Calculated properties

formula & symmetry & theory & remark & energy of mixing from Fe2CuAl3 and Fe2CuGa3 in the P4/mmm structure [meV/atom] \\
\hline
Al3 Cu2 Fe4 Ga3 & I4/mmm & BEEF-vdW & doubtful: it includes the strain energy of another functional's geometry & 2.233 \\